DFT results

rhombohedral Sb₂Te₃ (space group No. 166) / rev-vdW-DF2 / magnetic moment 0.00 μB/atom
Ca₂TaNbN₄ (space group No. 10) / DFT-r2SCAN / density 7.05 g/cm³ / energy above competing phases 38 meV/atom / states at Fermi level 0.35 per eV per atom